Calculated properties

When ScHF [F-43m] is calculated with SevenNet-0 (machine-learned potential), the C11 is 61.85 GPa, the C12 is 59.23 GPa and the C44 is -1011 GPa.

When CsTlPtCl₃Br₃ [R3m] is calculated with DFT-PBE, the C11 is 12.56 GPa, the C12 is 5.26 GPa, the C13 is 4.40 GPa, the C33 is 17.94 GPa and the C44 is -0.96 GPa.

When WSiC₂ [P3m1] is calculated with MACE-MPA-0 (machine-learned potential), the C11 is 252.2 GPa, the C12 is 246.6 GPa, the C13 is 134.3 GPa, the C33 is 411.8 GPa and the C44 is -1831 GPa.

We ran SevenNet-l3i5 (machine-learned potential) on Lu₂InGaO₆ [P-3m1] and found that its C11 is 203.8 GPa, its C12 is 205.1 GPa, its C13 is 71.85 GPa, its C33 is 219.9 GPa and its C44 is 48.56 GPa.